Simulation summary

When the (100) surface plane of monoclinic CrRu₂ [C2/m] (4.6 Å thick) is calculated with HSEsol, the density of states within about 0.2 eV of the Fermi level is 0.790 states/eV per atom. When the (100) surface plane of tetragonal SiTaZr [P4/nmm] (9.5 Å thick) is calculated with PET-MAD-S 1.6 (machine-learned potential), the surface energy is 2.46 J/m2. We ran SCAN on RuO2 [P42/mnm] and found that its density of states within about 0.4 eV of the Fermi level is 0.587 states/eV per atom. We ran DFT (PBEsol) on a neutral Zr vacancy (next to 12 Mn and 4 Zr) in Zr3Mn8Ga [P3m1] (36-atom cell) (remark: doubtful) and found that its mean outward shift of the defect site's first shell of neighbours is -0.020 Å and its largest shift of a host atom is 0.290 Å. We ran r2SCAN+D3(BJ) on a neutral vacant Au site (site 1 of 2) in triclinic AsAuS₄ [P-1] (36-atom simulation cell) and found that its mean outward shift of the defect site's first shell of neighbours is -0.562 Å and its largest shift of a host atom is 2.410 Å. We ran DFT (r2SCAN) on the (001) surface plane of orthorhombic MoO₈TiV₂ [Immm] (9.8 Å thick) and found that its mean distance to the nearest neighbour is 1.863 Å, its distance between the film's outermost nuclei is 9.182 Å and its shortest distance between two atoms is 1.765 Å. We ran r2SCAN+D3(BJ) on trigonal Pd₂SSeTe₂ [P3m1] and found that its formation energy is -0.33 eV/atom. We ran rev-vdW-DF2 on monoclinic Sb₂Se₃Te₂ [C2/m] and found that its bulk modulus is 16 GPa.